{"formula": "monoclinic MoO2(010) on a tetragonal YSi2(001) substrate, lattice match 2", "xc": "r2SCAN+rVV10", "work of separation [J/m²]": 2.19, "shortest distance across [Å]": 1.68, "contact potential [eV]": 0.219}